We ran r2SCAN on Sc2O [No. 141] and found that its calculated energy band gap is 0.00 eV. We ran r2SCAN on HoIrSn [No. 189] (remark: 4f levels left out) and found that its calculated energy band gap is 0.00 eV. We ran r2SCAN+rVV10 on the neutral Se vacancy in ordered Mg0.5Hg0.5Se [No. 31] (Se-rich) and found that its E_f is 1.91 eV. When Zn4Sn3MoP16O48 [P1] is calculated with PBE0, the calculated Eg^dir is 4.57 eV, the crystallographic density Dx is 3.05 g/cm3 and the formation energy ΔEcp relative to the most competing phases is 57 meV/atom.